At the HSE06@PBE level, ordered Ge0.5Si0.5O2(100) surface (Pmn21, no. 31) (8.4 Å film) shows an IP of 8.30 eV.
At the r2SCANh level, Ge18Si23P (Cm) shows a calculated maximum gap around the Fermi energy of 0.410 eV and a calculated highest occupied to lowest unoccupied eigenvalue gap of 0.000 eV.
According to rVV10, GeI2 (R-3m, no. 166) has a B0 of 19 GPa.
As measured, MgF2 (P42/mnm) has a = 4.623, c = 3.052 Å (tetragonal, 298 K) and a density of 3.177 g/cm³ (sellaite, X-ray). According to PBEsol, rutile MgF2 (P42/mnm) has a lattice constant a of 4.626 Å, a c lattice constant of 3.055 Å, a density of 3.165 g/cm^3, a mean nearest-neighbour distance of 1.984 Å and a shortest interatomic distance of 1.984 Å.
According to PBEsol, the (110) surface of CeHfN2 (P4/mmm) (9.5 Å film) has a N(E) within ~0.2 eV of EF of 0.870 states/eV per atom.
At the rev-vdW-DF2 level, TaSnS2Se2 (Pm, no. 6) shows a calculated energy gap of 0.00 eV.
At the PBE level, B2 CsI(110) surface (6.6 Å film) shows a mean nearest-neighbour distance of 3.934 Å, a slab thickness d between the centres of the outermost atoms of 3.280 Å and a shortest interatomic distance of 3.934 Å.
According to PBE, the (001) surface of Fe4Ni (I4/mmm) (7.1 Å film) has a work function Φ of 3.81 eV.
According to LDA, Si substituting for As in InGaAsSb (P3m1) (1 in 9) has a lattice constant a of 4.218 Å, a c lattice constant of 7.136 Å, a mean dopant–neighbour distance over the 4 closest atoms of 2.468 Å and a volumetric strain based on volume per atom of -0.944 %.
At the LAK level, TaW3N4 (C2, no. 5) shows a N(E) within ~0.4 eV of EF of 0.456 states/eV per atom.
According to PBE+D3(BJ), ordered HfTe0.5Se1.5 (P-3m1, no. 164) has an E_f of -1.20 eV atom⁻¹.
At the r2SCAN+D3(BJ) level, the (100) surface of CdHg4Se5 (I-4m2) (4.4 Å film) shows a calculated energy gap of 1.45 eV.
At the PBE level, ordered Zr0.2Ti0.8N(001) surface (I4/m, no. 87) (8.7 Å film) shows a mean nearest-neighbour distance of 2.050 Å, a slab thickness d between the centres of the outermost atoms of 6.627 Å and a shortest interatomic distance of 1.979 Å.
At the PBE level, ordered In0.5Ga0.5P0.75As0.25 (Amm2, no. 38) shows a directionally averaged hole effective mass (harmonic mean) of 0.092 m0.
At the PBEsol level, ScAlIn2O6 (Cm, no. 8) shows a volume of 11.8 A^3/atom.
At the PBE+D3(BJ) level, a neutral sulfur vacancy (site 4 of 4) in VW2NbS8 (Pmm2, no. 25) (24-atom cell) (remark: doubtful) shows a total spin moment ms of the cell of 0.000 μ_B.